| compound | symmetry | system | functional | remark | result |
|---|---|---|---|---|---|
| AlH(CH$_{3}$)$_{2}$F + RhF$_{5}$ → Rh(CH$_{3}$)F$_{5}$ + AlH(CH$_{3}$)F reaction with all species adsorbed on Al/Rh-terminated RhAl(110) | - | - | harmonic transition-state theory on rev-vdW-DF2 | this method missed its lab check on barriers; a pose with a barely broken bond is lower; only an estimate, as no saddle converged | base-10 logarithm of the per-site forward rate constant in s⁻¹ at 200 °C and unit coverages 2.4; base-10 logarithm of the per-site forward rate constant in s⁻¹ at 300 °C and unit coverages 3.9; base-10 logarithm of the per-site forward rate constant in s⁻¹ at 400 °C and unit coverages 5.0 |
| Ga-substituted rutile TiO$_{2}$ (24-f.u. supercell, 2 Ga_Ti, 1 oxygen vacancy) | - | lowest arrangement found, stress-free, space group Amm2, the ideal rutile cell's axes a ≤ b | DFT-LDA | not checked against measurements | length of lattice vector a 4.549 Å; b 4.549 Å; unit cell parameter c 2.924 Å; volume per f.u. 30.26 Å³; max. cell-angle deviation from 90° 0.6 degrees |
| YAG (Y3Al5O12) | Ia-3d | interstitial Mg | DD-RSH-CAM | a lower state may be missing; a less sure level; this method missed its lab check on levels | 0–0 transition energy for hole capture starting from charge state +1 6.88 eV; structural relaxation energy after a defect of charge +1 captures a hole 1.04 eV; mean phonon energy E$_{ph}$ for capture of a hole by the +1 charge state 63 meV; lower bound on the HR factor for hole capture at charge +1 16.6; classical NMP hole-capture barrier (initial charge state +1) 8.21 eV; emission maximum assuming radiative hole capture by a center of charge +1 5.84 eV |
| Cu–Hf pair (neutral atoms, isolated) | - | lowest state found, impact parameter b = 0, vs. E$_{cm}$ | scalar-relativistic r2SCAN | not checked against measurements | distance of closest approach at 300 eV 0.853 Å; distance of closest approach at 1000 eV 0.646 Å; distance of closest approach at 3000 eV 0.4716 Å |
| wurtzite gallium(III) nitride | P6$_{3}$mc | W interstitial ($\mathrm{W_{i}}$), total magnetization (μB): 1 for q = +1, 0 for q = 0 | HSE06 + one-dimensional multiphonon theory | the same atoms are lower as another defect; other routes probably dominate; such values missed their lab check badly, and real capture can be far faster | electron capture cross section by direct multiphonon emission at room temperature for the defect in charge state +1 1.1e-15 cm²; electron capture cross section by direct multiphonon emission at 150 K for the defect in charge state +1 2.6e-15 cm²; electron capture cross section by direct multiphonon emission at 450 K for the defect in charge state +1 6.4e-16 cm²; electron trapping coefficient at room temperature via direct multiphonon emission, trap charge state +1 prior to capture 2.9e-08 cm³/s; activation energy of the electron capture cross-section near 300 K, charge state +1 -0.03 eV |
| substitution step from [VO$_{2}$(OH)$_{2}$]⁻ to [VO$_{2}$(H$_{3}$SiO$_{4}$)(OH)]⁻ in water (H$_{4}$SiO$_{4}$ consumed, H$_{2}$O released) | - | ligand, in any protonation state: silicate | ωB97M-V/SMD//B3LYP-D4 with 12 explicit outer waters | not checked against measurements, and ωB97M-V/SMD's mean absolute error on binding constants is 1.8 log units | log K value for the reaction at 25 °C 2.5; standard free energy of reaction (ΔG°_r, 25 °C) -14.0 kJ/mol |
| the reaction CH3NC(CH3)NCH2* + O* → CH3NC(CH3)NCH* + OH* on Ru(0001) | - | - | RPBE//rev-vdW-DF2 | - | transition-state energy relative to the separately adsorbed reactants 1.56 eV |
| β-Si3N4(0001) with 6.0 NH2 and 6.0 NH per nm² | - | surface N atom (bonded to 2 Si, and to Hf of the adsorbate; 1.5 Å below the adsorbate-free surface's top heavy atom) beside the adsorbed product of the step Hf-N-H* + TaCl5 → Hf-N-TaCl4* + HCl (earlier: HfCl4 binds at N-H and loses Cl as HCl, then NH3 replaces the grafted group's Cl with NH2, releasing HCl (three times)), coverage 0.67 per nm² | r2SCAN on r2SCAN+rVV10 geometries | the product may have lower forms | ground-state partial charge on N from Bader analysis -2.15 e; QTAIM charge of N in the presence of the core hole, including the hole's charge -1.63 e |